{"compound": "2×1-reconstructed Si(001), otherwise Br-terminated", "system": "reaction PH3(g) → PH2* + H* (dissociative adsorption) at the two atoms of one dimer (bare Si and bare Si), lateral cell area of 2.36 nm²", "method": "HSE06-D3(BJ)//r2SCAN+rVV10 with a CCSD(T) cluster correction", "remark": "not checked against measurements", "binding energy before reaction (negative if bound) [eV]": -1.46, "overall reaction energy, from the separated reactants to the product [eV]": -2.49}